Computed values

At the r²SCAN+rVV10 level, Pu2CaBr6 in C2/m, no. 12 shows an average net Bader charge per Ca atom of 1.56 e, an average net Bader charge per Pu atom of 1.50 e and an average net Bader charge per Br atom of -0.76 e.
At the DFT (r2SCAN) level, Pt2Mg4Sr in P42/mnm, no. 136 shows an average net Bader charge per Sr atom of 1.38 e, an average net Bader charge per Mg atom of 1.40 e and an average net Bader charge per Pt atom of -3.50 e.
At the DFT (r2SCAN) level, Pd4Hf3P3 in Pnma, no. 62 shows an average net Bader charge per Hf atom of 1.74 e, an average net Bader charge per Pd atom of -0.49 e and an average net Bader charge per P atom of -1.09 e.
At the DFT (r2SCAN) level, MgAl2O4 in R3m shows an average net Bader charge per Mg atom of 1.74 e, an average net Bader charge per Al atom of 2.58 e and an average net Bader charge per O atom of -1.73 e.
At the DFT (r2SCAN) level, ScMgYS4 in Imma, no. 74 shows an average net Bader charge per Y atom of 2.04 e, an average net Bader charge per Mg atom of 1.69 e, an average net Bader charge per Sc atom of 1.91 e and an average net Bader charge per S atom of -1.41 e.
According to DFT (r2SCAN), SrCa6Mg5 in Cmmm has an average net Bader charge per Sr atom of 0.86 e, an average net Bader charge per Ca atom of 1.16 e and an average net Bader charge per Mg atom of -1.56 e.
At the r²SCAN+rVV10 level, Mn4BiSe8 in R-3m, no. 166 shows an average net Bader charge per Bi atom of 1.18 e, an average net Bader charge per Mn atom of 1.18 e and an average net Bader charge per Se atom of -0.74 e.
According to DFT (r2SCAN), CuNiTi2 in P4/mmm, no. 123 has an average net Bader charge per Ti atom of 1.27 e, an average net Bader charge per Ni atom of -1.36 e and an average net Bader charge per Cu atom of -1.17 e.
According to r²SCAN+rVV10, NiCuTe2 in P-4m2, no. 115 has an average net Bader charge per Cu atom of 0.15 e, an average net Bader charge per Ni atom of 0.08 e and an average net Bader charge per Te atom of -0.12 e.
According to r²SCAN+U, FeSO4 in Pnma, no. 62 has an average net Bader charge per Fe atom of 1.58 e, an average net Bader charge per S atom of 4.11 e and an average net Bader charge per O atom of -1.42 e.
According to DFT (r2SCAN), Pd3Ni4Mo in I4/mmm, no. 139 has an average net Bader charge per Mo atom of 0.87 e, an average net Bader charge per Ni atom of 0.04 e and an average net Bader charge per Pd atom of -0.34 e.
According to DFT (r2SCAN), Cs4RbK3F8 in R-3m has an average net Bader charge per Cs atom of 0.88 e, an average net Bader charge per Rb atom of 0.88 e, an average net Bader charge per K atom of 0.88 e and an average net Bader charge per F atom of -0.88 e.